Computed values

Task: estimate the LAK on r²SCAN geometries result for Ge-site-doped SiGe (F-43m) with 7.3×10²⁰ Sb atoms per cm³ (3.12% of that sublattice) (ordered alloy, periodic array of neutral dopants, at the undoped r2SCAN lattice, no spin-orbit coupling) (remark: the same calculation in HSE06 missed its lab check).
Answer: theoretical bandgap shift upon doping, measured between the host-like band edges -0.014 eV

Task: estimate the r²SCAN+rVV10 result for HF/m-HfO2(-111) at a coverage of 3.1 HF per nm², starting from the clean surface (1.31 nm² cell) (remark: a rebuilt layer, which a real surface needn't reach).
Answer: Q_Bader (mean, before modification) of surface Hf that ends up bonded to 1 added F 2.69 e, final-state mean Bader charge of surface hafnium bonded to 1 added F 2.74 e, mean d(Hf–O) of intact back bonds, pre-modification, surface Hf receiving 1 added F 2.111 angstrom and mean d(Hf–O) of intact back bonds, post-modification, surface Hf with 1 added F 2.149 angstrom

Task: estimate the rev-vdW-DF2 result for the band of the Si-O stretch of O bonded to Mo and Si (one mode per cell) at the reacting site after the step O-H* + Mo(NtBu)2(NMe2)2 → O-Mo(NtBu)2(NMe2)* + HNMe2 on hydroxylated α-cristobalite SiO2(101) (single silanols, 4.9 OH/nm²) (1.6 nm² cell) (remark: such values missed their lab check in r2SCAN+rVV10; the product may have lower forms).
Answer: harmonic vibrational wavenumber ν̃ 1042 cm-1

Task: estimate the ωB97M-V//r²SCAN+rVV10 result for SiPh(OMe)3 adsorbed on β-Si3N4(0001) with 6.0 F and 6.0 NH per nm² (coverage 0.67 per nm², intact) (remark: not checked against measurements).
Answer: adsorption energy, defined as E(adsorbate/surface) − E(surface) − E(free adsorbate) -0.85 eV

Task: estimate the rev-vdW-DF2//r²SCAN+rVV10 result for the reaction Cl* + H* → HCl(g) (recombinative desorption) at the two atoms of one dimer (Si-Cl and Ge-H) on hydrogen-passivated (2×1) reconstruction of the silicon (001) surface, outside the reaction site (2.36 nm² cell) (remark: not checked against measurements).
Answer: ΔE_rxn (separated products) 2.38 eV

Task: estimate the r²SCAN with HSE06 band edges result for a Fe interstitial in c-diindium trioxide (with the pure elements as reservoirs) (remark: a lower state may be missing; an unsure finite-size correction; not checked against measurements).
Answer: defect formation energy with E_F halfway between the VBM and CBM -0.56 eV and most stable charge state with the Fermi level at midgap 3 e

Task: estimate the RPBE//rev-vdW-DF2 result for Mo(CO) adsorbed on Si-terminated tetragonal MoSi2(112) (remark: the same calculation in rev-vdW-DF2 missed its lab check).
Answer: ΔE_f [Mo(s), CH4(g), H2O(g), H2(g) reference] 1.55 eV

Q: What does r²SCAN+rVV10//rev-vdW-DF2 give for CH3N adsorbed on Cu(111) (remark: the same calculation in rev-vdW-DF2 missed its lab check)?
A: The formation energy E_f with respect to gaseous CH4, NH3 and H2 is 1.54 eV.

Task: estimate the LDA on r²SCAN+rVV10 geometries result for a free-standing (0001) film of 6 cation layers cut from α (corundum, R-3c) Ga2O3 (indexed on a 5.0 × 5.0 × 13.4 Å cell, with 2 H2O taken up on each face per 22 Å² cell) (remark: the same calculation in r2SCAN+rVV10 missed its lab check).
Answer: specific surface energy (mean of both faces, relative to the crystal and free H2O at 0 K) -0.86 J m⁻² and average adsorption energy E_ads per H2O molecule, referenced to the clean slab (negative if favourable) -1.447 eV

Q: What does r²SCAN with HSE06 band edges give for interstitial Ti in YAG (Y3Al5O12) (Ia-3d) (remark: a lower state may be missing; less sure for a partly filled d or f shell; an unsure finite-size correction; the host's gap may be too narrow)?
A: The (+4/+3) defect level above the top of the valence band is 2.92 eV, the (+4/+3) defect level below the bottom of the conduction band is 3.34 eV, the (+3/+2) defect level above the top of the valence band is 4.14 eV and the (+3/+2) defect level below the bottom of the conduction band is 2.12 eV.

Task: estimate the RPBE//r²SCAN+rVV10 result for initially clean Ru(0001) after adsorption of 23.8 O atoms per nm² (0.76 nm² cell) (remark: a rebuilt layer, which a real surface needn't reach; r2SCAN+rVV10 missed its lab check on level shifts; r2SCAN+rVV10's magnetism here may be an artefact).
Answer: surface work function 5.89 eV and work function shift with respect to the unmodified surface 1.10 eV

Task: estimate the HSE06 on r²SCAN geometries result for an O atom (bonded to 1 In, 1 Ga and 1 Zn; 3.03 Å from the defect) at an O vacancy holding two H (charge 0; as two H on metals; the missing O was bonded to 1 In, 1 Ga and 1 Zn; nearest metals Zn at 2.6 Å, In at 2.6 Å, Ga at 2.7 Å, Zn at 2.9 Å and Zn at 3.2 Å) in low-density amorphous InGaZnO4 (5.53 g/cm³) (remark: such values missed their lab check; a learned potential made the glass).
Answer: ¹⁷O quadrupole coupling constant (C_Q) 5.46 MHz

Q: What does GGA-PBEsol give for the band of the antisymmetric Si-H stretch of SiH3 bonded to Si (one mode per cell) at the reacting site after the step SiH3Cl(g) → SiH3* + Cl* (at two bonded surface atoms (bare Si and bare Si)) on otherwise H-saturated Si(110) surface (1.3 nm² cell) (remark: not checked against measurements; the product may have lower forms; rough, from few k-points)?
A: The infrared intensity per cell, sum of the two in-plane polarizations is 85 km/mol.

Task: estimate the PBEsol (partly with r²SCAN force constants) + T-matrix and Boltzmann transport result for Ca on Al's site in alpha-Al2O3 (R-3c) (charge -1, no free-carrier scattering, 1e20 defects/cm³, averaged over directions) (remark: the same calculation in r2SCAN missed its lab check on dopants that give free carriers).
Answer: phonon thermal conductivity at 300 K with the defect's mass mismatch but unchanged force constants 35.7 W m⁻¹ K⁻¹

Q: What does r²SCAN give for S solute at the Σ5(210)[001] STGB in bcc Mo (substituting for Mo 0.7 Å from the boundary plane, one solute atom per 0.89 nm²) (remark: this method missed its lab check)?
A: The energy of the segregated solute minus that of the solute on a substitutional site in bulk Mo is -2.70 eV.

Q: What does a collision-limit estimate on PBE0-D3(BJ) give for the gas-phase reaction SiF3(NH2) → SiF2(NH2) + F (remark: not checked against measurements)?
A: The log10 k_∞ (s⁻¹), upper bound, 200 °C is -54.8, the log10 k_∞ (s⁻¹), upper bound, 300 °C is -42.2 and the log10 k_∞ (s⁻¹), upper bound, 400 °C is -33.4.

Task: estimate the harmonic transition-state theory on optB88-vdW//rev-vdW-DF2 result for decomposition of adsorbed Ir(CH2CHCH2)(CO)2 to adsorbed Ir(CO)2 and adsorbed CH2CHCH2 on the Ir(211) surface (remark: the same calculation in rev-vdW-DF2 missed its lab check on barriers).
Answer: log10 k_fwd (s⁻¹) at 200 °C 9.3, log10 k_fwd (s⁻¹) at 300 °C 10.0, log10 k_fwd (s⁻¹) at 400 °C 10.5 and log10 of the reverse rate coefficient in s⁻¹ per surface site at 300 °C, for unit coverages of the reacting species 3.3

Q: What does DFT-LDA give for polar orthorhombic (Pca21) HfO2 with Mg on 3.12% of the cation sites and compensating vacancies on 1.56% of the O sites ((001) film at -2% biaxial strain, one quasi-random Hf31MgO63 cell, uniform polarization reversal with the polar and spacer layers swapping roles) (remark: not checked against measurements)?
A: The activation barrier for ferroelectric switching is 75.4 meV per formula unit, the E_reversed − E_initial (dopants fixed in place) is 27.0 meV per formula unit and the spontaneous polarization P_s (half the switched charge along c) is 58.5 μC cm⁻².

Task: estimate the rev-vdW-DF2 result for the reaction Ru(acac)(CO)* → Ru(acac)* + CO* on Al-terminated RuAl(100) (acac: acetylacetonate) (remark: this method puts whole depositions too far uphill).
Answer: ΔE_r (each adsorbed species calculated separately) 1.50 eV

Q: What does GGA-PBEsol give for tetragonal Mg2Ir5AlB2 (P4/mbm) (r2SCAN structure)?
A: The (ρ₀λ)_a, constant mean free path is 21.0 ×10⁻¹⁶ Ω m², the ρ₀λ product along c (constant mean free path approximation) is 9.51 ×10⁻¹⁶ Ω m² and the constant-mean-free-path ρλ (harmonic mean over the three principal axes) is 15.0 ×10⁻¹⁶ Ω m².

Task: estimate the r²SCAN result for Ni_Al at the Σ3 (111)[1-10] STGB in CsCl-type NiAl (substituting on the most open Al site, one antisite atom per 0.57 nm²) (remark: not checked against measurements).
Answer: solute binding energy relative to a substitutional site in bulk NiAl, negative if bound 0.15 eV

Task: estimate the r²SCAN result for an In atom (neighbours O at 2.09, 2.11, 2.15 and 2.21 Å; nearest metal In at 3.15 Å; 2.01 Å from the defect) with the most spin in its sphere at an O vacancy holding one H (charge 0; as H on metal; the missing O was bonded to 2 In, 1 Ga and 1 Zn; nearest metals In at 2.0 Å, In at 2.1 Å, In at 2.5 Å, Zn at 2.6 Å and Ga at 3.2 Å) in a-In–Ga–Zn–O with cation ratio In:Ga:Zn = 3:1:1 (remark: a learned potential made the glass; this form is never the stable one in HSE06).
Answer: l = 0 component of the spin population in the atom's PAW augmentation sphere 0.079 electrons, p contribution to the atom's net spin in its projector augmented-wave (PAW) sphere 0.063 electrons and local d spin magnetization in the PAW sphere 0.009 electrons

Task: estimate the GGA-PBEsol result for the band of the N-H stretch of hydrogen-bonded NH bonded to Al and Hf (one mode per cell) at the reacting site after the step N-H* + HfCl4 → N-HfCl3* + HCl on AlN(10-10) fully covered with Al–NH2 and N–H groups (one adsorbate per top-layer Al or N) (0.9 nm² cell) (remark: not checked against measurements; the product may have lower forms; rough, from few k-points).
Answer: infrared intensity per cell, sum of the two in-plane polarizations 1700 km/mol

Task: estimate the transition-state theory on rev-vdW-DF2//r²SCAN+rVV10 result for the reaction Ru(dmbd)(CO)2* + H2 → RuH(CO)2(dmbd·H)* (and then RuC8H12O2 leaves to the gas) on TiO2 (amorphous, 4.1 OH/nm²) with the adsorbate from Ru(dmbd)(CO)3 → Ru(dmbd)(CO)2* + CO (1.46 nm² cell, gas at 10 Pa) (remark: not checked against measurements; a lower path may exist; an upper limit; one patch of a glass that a learned potential made; the saddle may be that of another motion).
Answer: log10 of the net rate per site in s⁻¹ at 150 °C, ignoring competing reactions -2.1, log10 of the net rate per site in s⁻¹ at 250 °C, ignoring competing reactions -0.6, log10 of the net rate per site in s⁻¹ at 350 °C, ignoring competing reactions 0.4 and log10 of the net rate per site in s⁻¹ at 450 °C, ignoring competing reactions 1.1